Computed values

Within r2SCAN, monoclinic Mg2Pd2Ga (#15) is found to have an unscreened Drude plasma energy of 4.76 eV, a minimum Drude plasma frequency over polarization directions of 3.78 eV, a lowest volume plasmon energy Ep of 11.27 eV, a Q_LSP (−ε′/ε″) at 633 nm of 0.60, an absorptance averaged over the solar spectrum in the opaque limit of 32 % and a light transmittance τv of a 10 nm layer of 30 %. orthorhombic Sr2Zn5Ga (#63) was studied in r2SCAN (remark: metallic, and in good metals electrons carry most of the heat), where its ratio of bulk modulus to shear modulus equals 1.99, its speed of longitudinal sound waves equals 3.88 km/s, its transverse speed of sound equals 2.13 km/s, its Debye velocity equals 2.37 km/s, its characteristic Debye temperature Θ equals 254 K and its amorphous limit of the lattice thermal conductivity equals 0.58 W/(m·K). pyrite-type ZnSe2 (Pa-3) was studied in r2SCAN, where its zinc 3d occupation number per atom equals 10, its VBM-referenced center of mass of the occupied Zn 3d partial DOS equals -7.12 eV, its selenium 4p occupation number per atom equals 4.6 and its VBM-referenced center of mass of the occupied Se 4p partial DOS equals -3.51 eV. IrGeAs (P21/c) was studied in r2SCAN, where its B0 equals 167 GPa. Within r2SCAN, hexagonal BaSr2In6O12 (#174) is found to have a hole eff. mass (ab plane) of 5.2 m0 and a hole effective mass along the c axis of 4.6 m0. Within r2SCAN, tetragonal CaNi2RhB (#123) is found to have an absorption cross section per unit volume of a small sphere in water from 400 to 700 nm of 19 μm²/μm³ and an absorption cross section per unit volume of a small sphere in water from 700 to 1350 nm of 3.1 μm²/μm³. Ti2VSi6 (C222) was studied in r2SCAN, where its resistivity × MFP, worst axis equals 21.9 ×10⁻¹⁶ Ω m². cubic Tl4AgNp3O12 (#229) was studied in r2SCAN+U, where its thallium 6s occupation number per atom equals 1.8, its barycentre of the filled part of the Tl 6s band referenced to the Fermi energy equals -2.59 eV, its thallium 6p occupation number per atom equals 0.5, its barycentre of the filled part of the Tl 6p band referenced to the Fermi energy equals -3.01 eV, its silver 4d occupation number per atom equals 9.6 and its barycentre of the filled part of the Ag 4d band referenced to the Fermi energy equals -2.37 eV. Within r2SCAN, cubic Mg4Ni7Ge6 (#229) (remark: metallic, and in good metals electrons carry most of the heat) is found to have a ratio of bulk modulus to shear modulus of 1.56, a speed of longitudinal sound waves of 5.81 km/s, a transverse speed of sound of 3.41 km/s, a Debye velocity of 3.78 km/s, a characteristic Debye temperature Θ of 469 K and an amorphous limit of the lattice thermal conductivity of 1.2 W/(m·K). rhombohedral SrRu3O12 (#161) was studied in r2SCAN, where its log-log slope of magnetic moment versus volume equals 0.03 and its B equals 12.0 GPa. Mg2Pd4AuSb (R-3m) was studied in r2SCAN, where its unscreened Drude plasma energy equals 5.40 eV, its minimum Drude plasma frequency over polarization directions equals 4.46 eV, its lowest volume plasmon energy Ep equals 13.45 eV, its Q_LSP (−ε′/ε″) at 633 nm equals 0.51, its absorptance averaged over the solar spectrum in the opaque limit equals 36 % and its light transmittance τv of a 10 nm layer equals 42 %. orthorhombic LaPdIn4 (#63) was studied in r2SCAN, where its stiffness matrix element C44 equals 26.0 GPa, its stiffness matrix element C55 equals 48.2 GPa and its stiffness matrix element C66 equals 28.7 GPa. Ba4BiIr3O12 (C2/m) was studied in r2SCAN, where its ωp equals 0.36 eV, its vF,rms equals 0.68 ×10⁵ m/s, its figure of merit ρ0λ equals 297 ×10⁻¹⁶ Ω m², its minimum plasma frequency equals 0.02 eV, its plasma frequency along the direction where it is highest equals 0.55 eV and its resistivity × MFP along the best axis equals 139 ×10⁻¹⁶ Ω m². Within r2SCAN, monoclinic Y4Ni2GaGe4 (#12) is found to have a reflectivity for light of wavelength 450 nm of 47 %, a reflectivity for light of wavelength 550 nm of 52 %, a reflectivity for light of wavelength 633 nm of 51 % and a reflectivity for light of wavelength 650 nm of 51 %. YZrIr (P-62m) was studied in r2SCAN, where its Y 4d contribution to N(EF) in states per eV per Y atom equals 0.76, its Zr 4d contribution to N(EF) in states per eV per Zr atom equals 1.08 and its Ir 5d contribution to N(EF) in states per eV per Ir atom equals 0.28. B2 LiTl was studied in r2SCAN, where its interband contribution to ε2 at 3 eV equals 0.79 and its interband contribution to ε2 at 5 eV equals 4.6. Within r2SCAN, tetragonal Y4Mg3Ru (#123) is found to have an ωp of 3.27 eV, a vF,rms of 3.79 ×10⁵ m/s, a figure of merit ρ0λ of 19.4 ×10⁻¹⁶ Ω m², a minimum plasma frequency of 3.15 eV, a plasma frequency along the direction where it is highest of 3.32 eV and a resistivity × MFP along the best axis of 19.3 ×10⁻¹⁶ Ω m². tetragonal YPdAg (#107) was studied in r2SCAN, where its absorption cross section per unit volume of a small sphere in water from 400 to 700 nm equals 22 μm²/μm³ and its absorption cross section per unit volume of a small sphere in water from 700 to 1350 nm equals 7.1 μm²/μm³. tetragonal Tb2BiO2 (#139) was studied in r2SCAN, where its stiffness matrix element C11 equals 147 GPa, its stiffness matrix element C12 equals 71.8 GPa, its stiffness matrix element C13 equals 37.3 GPa, its stiffness matrix element C33 equals 119 GPa, its stiffness matrix element C44 equals 24.0 GPa and its stiffness matrix element C66 equals 61.4 GPa. Within r2SCAN, hexagonal DyCuSn (#194) is found to have a wavelength of the reflectance dip of 440 nm and a R at the reflectance dip of 33 %. Within r2SCAN, tetragonal SrPd2Al9 (#141) is found to have an average partial charge on strontium by Bader partitioning of 1.30 e, an average partial charge on palladium by Bader partitioning of -2.98 e and an average partial charge on aluminum by Bader partitioning of 0.52 e. Ba3MgAg3 (C2/m) was studied in r2SCAN (remark: metallic, and in good metals electrons carry most of the heat), where its ratio of bulk modulus to shear modulus equals 2.34, its speed of longitudinal sound waves equals 2.64 km/s, its transverse speed of sound equals 1.38 km/s, its Debye velocity equals 1.54 km/s, its characteristic Debye temperature Θ equals 141 K and its amorphous limit of the lattice thermal conductivity equals 0.28 W/(m·K). orthorhombic ordered YGa0.5Al1.5 (#25) was studied in r2SCAN, where its ε′(633 nm) equals 6.3 and its imaginary part of the relative permittivity at 633 nm equals 22. Within r2SCAN, tetragonal FeNi2InN (#123) is found to have a formation energy of -0.12 eV per atom.